Simulation summary

DFT-LDA predicts that WC-type zirconium monotelluride (+2.4% biaxial strain parallel to (10-10), zero out-of-plane strain) has a minimum optical phonon frequency ω_min at the Γ point (imaginary modes negative) of 183.9 cm-1.
HSE gives HfV3C4 [Pm-3m] a minimum optical phonon frequency ω_min at the Γ point (imaginary modes negative) of 184.2 cm-1.
DFT-LDA gives Ba2ScSbO6 [Fm-3m] a minimum optical phonon frequency ω_min at the Γ point (imaginary modes negative) of 124.3 cm-1.
PET-OMat-S+D3(BJ) (machine-learned potential) predicts that ZrVI6 [P-31m] (pressurized to 4 GPa) (remark: not the ground state) has a minimum optical phonon frequency ω_min at the Γ point (imaginary modes negative) of 66.42 cm-1.
DFT-LDA gives O1-nickel dioxide (+4.5% shear deformation between [11-20] and [0001]) (remark: doubtful: it relaxed to a cell whose proportions differ from the given one's by over 8%) a minimum optical phonon frequency ω_min at the Γ point (imaginary modes negative) of 518.0 cm-1.
r²SCAN predicts that Mg3CdO4 [Cmmm] (pressurized to 5 GPa) has a minimum optical phonon frequency ω_min at the Γ point (imaginary modes negative) of 163.1 cm-1, a directionally averaged lattice thermal conductivity κ_L at 300 K of 11.29 W/(m·K) and a Tr(κ_L)/3 at 300 K with zero isotopic mass variance of 11.70 W/(m·K).
GGA-PBEsol gives Sr2Fe2OS2F2 [I4/mmm] a minimum optical phonon frequency ω_min at the Γ point (imaginary modes negative) of 73.44 cm-1.
GGA-PBEsol predicts that In4Al2PN5 [P3m1] has a minimum optical phonon frequency ω_min at the Γ point (imaginary modes negative) of 38.80 cm-1.